Calculated properties

* Ir4Rh4Zn4AlIn3 (P-43m): GGA-PBEsol (remark: doubtful) mean density of states in a window of roughly ±0.4 eV centred on EF 0.348 states/eV per atom
* Cu4Ge (P4/nbm): LDA (VWN) mean density of states in a window of roughly ±0.4 eV centred on EF 0.273 states/eV per atom
* AuSnSb2 (I-42d): mBEEF mean density of states in a window of roughly ±0.4 eV centred on EF 0.441 states/eV per atom
* Ti5Ge2Bi (Fmmm): r2SCAN-L mean density of states in a window of roughly ±0.4 eV centred on EF 1.038 states/eV per atom
* famatinite Cu3SbS4 (I-42m), nitrogen substitutional on sulfur, N doping level: 6.25%: GGA-PBEsol mean density of states in a window of roughly ±0.4 eV centred on EF 0.361 states/eV per atom
* Ti2Al5 (I4/mmm), neutral Al-on-Ti antisite, 35-atom cell: r²SCAN mean density of states in a window of roughly ±0.4 eV centred on EF 0.610 states/eV per atom
* Fe4CoGa2 (R-3m): HSE mean density of states in a window of roughly ±0.4 eV centred on EF 0.348 states/eV per atom, spin polarisation of the electronic states near the Fermi level -44.59 %, maximum atom-resolved spin moment 2.984 μB
* Sc3Au2Cu (P-3m1): r²SCAN mean density of states in a window of roughly ±0.4 eV centred on EF 0.691 states/eV per atom
* HfMo2N3 (P6_322): rMS-RPBEl mean density of states in a window of roughly ±0.4 eV centred on EF 0.403 states/eV per atom
* Pd3Bi2S2 (I2_13), neutral antisite palladium on the bismuth sublattice, periodic cell with 28 atoms: DFT-LDA mean density of states in a window of roughly ±0.4 eV centred on EF 0.335 states/eV per atom
* NiAuAgIn2 (P3m1): r²SCAN mean density of states in a window of roughly ±0.4 eV centred on EF 0.462 states/eV per atom
* Cu3AsS4 (Pmn21): GGA-PBEsol mean density of states in a window of roughly ±0.4 eV centred on EF 0.209 states/eV per atom